First-principles data

| compound | method | remark | result |
|---|---|---|---|
| crystalline NbZrN2/a-ZrO2 interface, interfacial oxygen 7 nm⁻² | r²SCAN | a learned potential made the glass; this method failed its lab check | effective work function of the metal on the dielectric 4.549 eV |
| Ti5Si3 on InAlP2(110) | r²SCAN with HSE06 band edges | this method failed a lab check: a barrier's change between two contacts on one III–V crystal; this method failed a lab check: a barrier's change between two nitrides or other such compounds on Si or Ge | n-type Schottky barrier height 0.85 eV; p-type Schottky barrier height 1.39 eV |
| Al0.875Ga0.125As/AlAs0.3125P0.6875 heterojunction, (001) orientation, at the in-plane lattice constant of GaAs | HSE06 with spin–orbit coupling | - | barrier height for electrons going from Al0.875Ga0.125As to AlAs0.3125P0.6875 -0.380 eV; barrier height for holes going from Al0.875Ga0.125As to AlAs0.3125P0.6875 0.296 eV; calculated band gap of Al0.875Ga0.125As 1.965 eV; calculated band gap of AlAs0.3125P0.6875 1.880 eV |
| crystalline Ta3Re/a-Al2O3 interface | r²SCAN | a learned potential made the glass | metal work function after separation from the dielectric 4.721 eV; unrelaxed W_sep 3.460 J/m^2 |
| PtSn4 deposited on AlGaN2(000-1) | r²SCAN with HSE06 band edges | this method failed its lab check | n-type Schottky barrier height 1.74 eV; p-type Schottky barrier height 2.44 eV |
| tetragonal InGaP2(001) [zincblende (100)]/cubic SrO(100) | r²SCAN+rVV10 with HSE06 band edges | - | barrier height for holes going from InGaP2 to SrO 2.07 eV; barrier height for electrons going from SrO to InGaP2 -0.92 eV |
| hcp Lu(10-11)/monoclinic Y2SiO5(10-1) stack | r²SCAN+rVV10 | - | shortest nearest-neighbor distance across the interface 2.17 Å; interface dipole 1.44 eV |
| tetragonal CaHCl(001)/cubic ErNiSb(100) stack | r²SCAN+rVV10 | - | separation work 0.53 J/m^2; shortest nearest-neighbor distance across the interface 2.29 Å; interface dipole -0.68 eV |